First-principles data

crystal; space group; case; theory; vacuum work function [eV]
InAl2; P-3m1; (11-20) surface, 4.5 Å film; DFT-LDA; 4.36
ZnAgHf(110) slab; No. 107; d_slab = 10.8 Å; r2SCAN+rVV10; 4.20